Computed values

With MACE-MPA-0 (machine-learned potential), we obtain for Mg1 S1 Se1 Te2 Zn3 (space group Cm, monoclinic) a lowest optical phonon at the zone centre (negative if imaginary) of 45.56 cm⁻¹.